DFT results

Crystal  Space group  Theory  Result
TaV₂B₂  P4/mbm  r²SCAN  formation energy from the elements -0.78 eV atom⁻¹
Ca₃Gd₂Nb₅N₁₀  R-3m  PBEsol  PBEsol orientation-averaged coefficient of linear thermal expansion α at 300 K in the full quasiharmonic approximation 9.0 ppm/°C; fraction of the positive thermal expansion canceled by negative-Grüneisen modes at 300 K (PBEsol) 0.0 %